DFT results

Q: What does r²SCAN+rVV10 give for triclinic C$_{16}$H$_{12}$N$_2$S (P$\bar{1}$)?
A: The n-type DOS effective mass is 5.2 mₑ, the effective density of states for electrons at T = 300 K is 3e+20 cm^-3, the energy separation to the next conduction band is 0.17 eV, the hole effective mass m$_h$* is 10 mₑ, the hole density-of-states effective mass is 12 mₑ and the valence-band effective DOS at 300 K is 9.8e+20 cm^-3.

Task: estimate the r²SCAN result for NaCaTlSn (F-43m).
Answer: n-type DOS effective mass 1.2 mₑ, effective density of states for electrons at T = 300 K 3.4e+19 cm^-3, energy separation to the next conduction band 0.36 eV, hole effective mass m$_h$* 0.12 mₑ, hole density-of-states effective mass 1.3 mₑ and valence-band effective DOS at 300 K 3.5e+19 cm^-3

Q: What does r²SCAN give for TlNdAg2S3 (Pnma)?
A: The n-type DOS effective mass is 0.86 mₑ, the effective density of states for electrons at T = 300 K is 2e+19 cm^-3, the energy separation to the next conduction band is 0.00 eV, the hole effective mass m$_h$* is 1.2 mₑ, the hole density-of-states effective mass is 1.8 mₑ and the valence-band effective DOS at 300 K is 6.1e+19 cm^-3.

Q: What does r²SCAN+U give for Ag2FeGaO4 (P-3m1)?
A: The n-type DOS effective mass is 0.48 mₑ, the effective density of states for electrons at T = 300 K is 8.4e+18 cm^-3, the energy distance to the next-lowest conduction band with the same spin orientation is 0.37 eV, the hole effective mass m$_h$* is 3.8 mₑ, the hole density-of-states effective mass is 8.2 mₑ and the valence-band effective DOS at 300 K is 5.9e+20 cm^-3.

Task: estimate the r²SCAN result for Ga3O3(AsO4) (R3m).
Answer: n-type DOS effective mass 0.30 mₑ, effective density of states for electrons at T = 300 K 4.2e+18 cm^-3, energy separation to the next conduction band 3.49 eV, hole effective mass m$_h$* 5.6 mₑ, hole density-of-states effective mass 12 mₑ and valence-band effective DOS at 300 K 9.9e+20 cm^-3

Task: estimate the r²SCAN result for CsLuMo2O8 (P-3m1).
Answer: n-type DOS effective mass 2.6 mₑ, effective density of states for electrons at T = 300 K 1.1e+20 cm^-3, energy separation to the next conduction band 0.00 eV, hole effective mass m$_h$* 9.9 mₑ, hole density-of-states effective mass 16 mₑ and valence-band effective DOS at 300 K 1.6e+21 cm^-3

Q: What does r²SCAN+rVV10 give for rhombohedral ordered Hg$_{0.5}$Cd$_{0.5}$Cl (R$\bar{3}$m)?
A: The n-type DOS effective mass is 0.41 mₑ, the effective density of states for electrons at T = 300 K is 6.5e+18 cm^-3, the energy separation to the next conduction band is 2.41 eV, the hole effective mass m$_h$* is 0.85 mₑ, the hole density-of-states effective mass is 2.9 mₑ and the valence-band effective DOS at 300 K is 1.2e+20 cm^-3.

Task: estimate the r²SCAN result for Li3AgPu2S6 (C2/m).
Answer: n-type DOS effective mass 8.7 mₑ, effective density of states for electrons at T = 300 K 6.5e+20 cm^-3, energy distance to the next-lowest conduction band with the same spin orientation 0.00 eV, energy offset to the CBM of the other spin channel 1.37 eV, hole effective mass m$_h$* 1.2 mₑ and hole density-of-states effective mass 1.3 mₑ

Task: estimate the r²SCAN result for BiGa2SbO8 (Cmmm).
Answer: n-type DOS effective mass 0.18 mₑ, effective density of states for electrons at T = 300 K 1.9e+18 cm^-3, energy separation to the next conduction band 3.83 eV, hole effective mass m$_h$* 1.6 mₑ, hole density-of-states effective mass 1.5 mₑ and valence-band effective DOS at 300 K 4.7e+19 cm^-3

Task: estimate the r²SCAN result for BaLaCuO3 (Cmcm).
Answer: n-type DOS effective mass 3.9 mₑ, effective density of states for electrons at T = 300 K 1.9e+20 cm^-3, energy separation to the next conduction band 0.44 eV, hole effective mass m$_h$* 3.9 mₑ, hole density-of-states effective mass 11 mₑ and valence-band effective DOS at 300 K 9.1e+20 cm^-3

Q: What does r²SCAN give for cubic AlNa$_3$H$_6$ (Fm$\bar{3}$m)?
A: The n-type DOS effective mass is 0.42 mₑ, the effective density of states for electrons at T = 300 K is 6.7e+18 cm^-3, the energy separation to the next conduction band is 1.40 eV, the hole effective mass m$_h$* is 1.1 mₑ, the hole density-of-states effective mass is 2.6 mₑ and the valence-band effective DOS at 300 K is 1e+20 cm^-3.

Q: What does r²SCAN give for rhombohedral AmBi$_6$O$_{12}$ (R$\bar{3}$)?
A: The n-type DOS effective mass is 2.0 mₑ, the effective density of states for electrons at T = 300 K is 6.9e+19 cm^-3, the energy distance to the next-lowest conduction band with the same spin orientation is 0.85 eV, the energy offset to the CBM of the other spin channel is 1.99 eV, the hole effective mass m$_h$* is 2.3 mₑ and the hole density-of-states effective mass is 4.3 mₑ.

Task: estimate the r²SCAN result for tetragonal ZnNd$_2$BaS$_5$ (I4/mcm).
Answer: n-type DOS effective mass 0.53 mₑ, effective density of states for electrons at T = 300 K 9.7e+18 cm^-3, energy separation to the next conduction band 0.87 eV, hole effective mass m$_h$* 0.83 mₑ, hole density-of-states effective mass 0.80 mₑ and valence-band effective DOS at 300 K 1.8e+19 cm^-3

Q: What does r²SCAN+rVV10 give for CsCeVS4 (P21/m)?
A: The n-type DOS effective mass is 12 mₑ, the effective density of states for electrons at T = 300 K is 1e+21 cm^-3, the energy distance to the next-lowest conduction band with the same spin orientation is 0.00 eV, the energy offset to the CBM of the other spin channel is 0.64 eV, the hole effective mass m$_h$* is 1.9 mₑ and the hole density-of-states effective mass is 5.5 mₑ.

Q: What does r²SCAN+rVV10 give for monoclinic RaTe$_2$ (C2/c)?
A: The n-type DOS effective mass is 0.72 mₑ, the effective density of states for electrons at T = 300 K is 1.5e+19 cm^-3, the energy separation to the next conduction band is 0.17 eV, the hole effective mass m$_h$* is 1.3 mₑ, the hole density-of-states effective mass is 3.5 mₑ and the valence-band effective DOS at 300 K is 1.7e+20 cm^-3.

Task: estimate the r²SCAN result for rhombohedral CrAgS$_2$ (R3m).
Answer: n-type DOS effective mass 2.5 mₑ, effective density of states for electrons at T = 300 K 9.9e+19 cm^-3, energy distance to the next-lowest conduction band with the same spin orientation 0.45 eV, hole effective mass m$_h$* 2.1 mₑ, hole density-of-states effective mass 2.9 mₑ and valence-band effective DOS at 300 K 1.2e+20 cm^-3

Q: What does r²SCAN+rVV10 give for orthorhombic CdCaBaAs$_2$ (Cmc2$_1$)?
A: The n-type DOS effective mass is 0.52 mₑ, the effective density of states for electrons at T = 300 K is 9.5e+18 cm^-3, the energy separation to the next conduction band is 0.18 eV, the hole effective mass m$_h$* is 0.48 mₑ, the hole density-of-states effective mass is 0.65 mₑ and the valence-band effective DOS at 300 K is 1.3e+19 cm^-3.

Task: estimate the r²SCAN+rVV10 result for orthorhombic GaLiRb$_2$Sb$_2$ (Ibam).
Answer: n-type DOS effective mass 2.5 mₑ, effective density of states for electrons at T = 300 K 9.7e+19 cm^-3, energy separation to the next conduction band 0.00 eV, hole effective mass m$_h$* 0.67 mₑ, hole density-of-states effective mass 1.1 mₑ and valence-band effective DOS at 300 K 3.1e+19 cm^-3

Task: estimate the r²SCAN+rVV10 result for Rb2IBr8 (P-1).
Answer: n-type DOS effective mass 7.2 mₑ, effective density of states for electrons at T = 300 K 4.8e+20 cm^-3, energy distance to the next-lowest conduction band with the same spin orientation 1.49 eV, hole effective mass m$_h$* 7.8 mₑ, hole density-of-states effective mass 6.5 mₑ and valence-band effective DOS at 300 K 4.2e+20 cm^-3

Task: estimate the r²SCAN result for AgN3O4 (No. 61).
Answer: n-type DOS effective mass 5.7 mₑ, effective density of states for electrons at T = 300 K 3.4e+20 cm^-3, energy separation to the next conduction band 0.00 eV, hole effective mass m$_h$* 6.2 mₑ, hole density-of-states effective mass 9.9 mₑ and valence-band effective DOS at 300 K 7.8e+20 cm^-3

Q: What does r²SCAN+U give for CsFeInF6 (C2)?
A: The n-type DOS effective mass is 0.40 mₑ, the effective density of states for electrons at T = 300 K is 6.4e+18 cm^-3, the energy distance to the next-lowest conduction band with the same spin orientation is 3.18 eV, the energy offset to the CBM of the other spin channel is 0.12 eV, the hole density-of-states effective mass is 24 mₑ and the valence-band effective DOS at 300 K is 2.9e+21 cm^-3.

Q: What does r²SCAN+U give for orthorhombic Co$_2$CuSrF$_8$ (Cmmm)?
A: The n-type DOS effective mass is 19 mₑ, the effective density of states for electrons at T = 300 K is 2e+21 cm^-3, the energy distance to the next-lowest conduction band with the same spin orientation is 2.33 eV, the hole effective mass m$_h$* is 7.4 mₑ, the hole density-of-states effective mass is 12 mₑ and the valence-band effective DOS at 300 K is 9.8e+20 cm^-3.

Task: estimate the r²SCAN result for trigonal TcK$_3$O$_5$ (P3$_1$21).
Answer: n-type DOS effective mass 8.5 mₑ, effective density of states for electrons at T = 300 K 6.2e+20 cm^-3, energy separation to the next conduction band 0.03 eV, hole effective mass m$_h$* 29 mₑ, hole density-of-states effective mass 21 mₑ and valence-band effective DOS at 300 K 2.4e+21 cm^-3

Q: What does r²SCAN+rVV10 give for tetragonal Al$_3$AgAs$_2$Te$_2$ (P$\bar{4}$m2)?
A: The n-type DOS effective mass is 0.71 mₑ, the effective density of states for electrons at T = 300 K is 1.5e+19 cm^-3, the energy separation to the next conduction band is 0.19 eV, the hole effective mass m$_h$* is 0.71 mₑ, the hole density-of-states effective mass is 4.1 mₑ and the valence-band effective DOS at 300 K is 2.1e+20 cm^-3.